When KAlSe2 [I-42d] is calculated with vdW-DF3-opt1, the formation energy per atom is -1.14 eV/atom.
When HfPtTe4 [P2/m] is calculated with rev-vdW-DF2, the mean atomic volume is 28.3 Å³ per atom.
When V₅Ni [P6₃/mmc] is calculated with OFR2, the electronic density of states near the Fermi level (within about 0.4 eV) is 1.187 states/eV per atom.
When Ta₃Ru₃Pd₂ [Pmmm] is calculated with DFT (r2SCAN), the longest Ta–neighbour distance in the first coordination sphere is 2.966 angstrom.
When ZrRu5Si4 [P4/mmm] (+2.25% shear strain between [001] and [100]) is calculated with DFT (r2SCAN), the mean distance to the closest neighbouring atom is 2.509 angstrom, the shortest Zr–neighbor distance in the first coordination shell is 2.850 angstrom and the longest Zr–neighbour distance in the first coordination sphere is 3.257 angstrom.
When ZnInSbSe [R3m] is calculated with DFT-PBEsol, the volumetric mass density is 5.494 g/cc, the mean distance to the closest neighbouring atom is 2.614 angstrom, the a is 4.354 angstrom, the lattice parameter c is 21.04 angstrom and the average distance from the Zn site to its 4 nearest neighbors is 2.607 angstrom.
We ran DFT (r2SCAN) on Rh₂Pd₃ [R3̄m] (+1.6% strain applied along the [11̄00] axis) and found that its electronic density of states near the Fermi level (within about 0.2 eV) is 1.651 states/eV per atom, its E_strain is 2.325 meV/atom and its uniaxial stress (tension positive) is 3.391 GPa.
When MnBi₂FeO₆ [R3̄] is calculated with LAK (remark: doubtful: it includes the strain energy of another functional's geometry), the formation energy per atom is -1.60 eV/atom.
When Y2SeO6 [I-42m] is calculated with rMS-RPBEl, the m_e* is 0.80 m_e.
We ran DFT-PBEsol on Mg₂Co₃Ga [R3̄m] and found that its frequency of the lowest Γ-point optical mode (negative values denote imaginary frequencies) is 145.7 cm^-1.
When HgMg₃STe₃ [R3m] is calculated with MACE-MPA-0 (machine-learned potential), the elastic stiffness constant C44 is 12.10 GPa, the Poisson's ratio (Voigt–Reuss–Hill average) is 0.334, the speed of sound (longitudinal, polycrystalline) is 3.561 km/s, the polycrystalline transverse sound velocity is 1.778 km/s and the Debye characteristic temperature from elastic data is 186.4 K.
We ran DFT (r2SCAN) on Ta₅Mn₃ [P4/mmm] (+2.25% strain applied along the [001] axis) and found that its theoretical band gap is 0.00 eV.
When Zr2WAg [P4/mmm] is calculated with DFT (r2SCAN), the mean atomic volume is 19.6 Å³ per atom.
When LuTe [P6₃/mmc] is calculated with DFT (r2SCAN), the volumetric mass density is 9.174 g/cc, the mean distance to the closest neighbouring atom is 2.996 angstrom, the a is 4.181 angstrom, the lattice parameter c is 14.47 angstrom and the average distance from the Lu site to its 6 nearest neighbors is 3.017 angstrom.
When Cs₂KMoBrCl₅ [I4mm] is calculated with DFT (r2SCAN), the formation energy per atom is -1.86 eV/atom.
When Cd₂Pb [Fm3̄m] is calculated with vdW-DF-cx (remark: without LO-TO splitting), the top zone-centre optical mode is 100 cm^-1.